Calculated properties

- Al-substituted polar orthorhombic Hf<sub>0.5</sub>Zr<sub>0.5</sub>O<sub>2</sub> with Al on 6.25% of cation sites and 1.56% of the O sites vacant to compensate it, (001) growth plane, 0% biaxial strain, disorder represented by a single quasi-random Hf<sub>15</sub>Zr<sub>15</sub>Al<sub>2</sub>O<sub>63</sub> supercell: LDA (remark: not checked against measurements) lattice constant a 5.179 Å, lattice constant b 4.977 Å, lattice constant c 5.003 Å
- FeB-type YNi (Pnma), r2SCAN-optimized geometry with lattice parameters b < c < a: LAK ballistic conductance per area (across the (111) plane) 0.519 ×10¹⁵ S/m²
- the reaction C2H4* → CH2CH* + H* on Si-terminated C49-TiSi2(021) (axes a < c < b): optB88-vdW//rev-vdW-DF2 (remark: the same calculation in rev-vdW-DF2 missed its lab check) activation barrier from the adsorbed reactant 0.91 eV, energy of the transition state relative to the gas-phase reactant -0.22 eV
- Si(111), with one CH3 on each top Si atom, O atom (in H2O, which has no bond to the surface; bonded to 2 H) of reacted H2O2 (split into H2O (with no bond to the surface) and O (on Si)), coverage 0.87 per nm²: r2SCAN on r2SCAN+rVV10 geometries (remark: other products may be lower) Bader charge of O (ground state) -1.24 e